Computed values

B3LYP-D4/C-PCM with no outer waters predicts that [RuO(O2)(OH)3]- (solvent: water) (trigonal bipyramidal, triplet, ligand bound by 1 O; ligand, in any protonation state: peroxide) (remark: a ligand is largely a radical, so the oxidation state is only formal) has a distance between ruthenium and the coordinating oxygen of the ligand of 2.113 Å, a Ru–oxo bond length of 1.696 Å, a shortest Ru–O(hydroxo) bond distance of 1.874 Å and a maximum Ru–OH bond distance of 1.978 Å.